DFT results

Sr3Rh7B2 [R-3m] by DFT-r2SCAN => electric field gradient (EFG) V_zz at boron nuclei -0.62 ×10²¹ V/m², asymmetry parameter of the electric field gradient at B 0.00, magnitude of C_Q(B) 0.604 MHz, highest-frequency B NQR line 0.302 MHz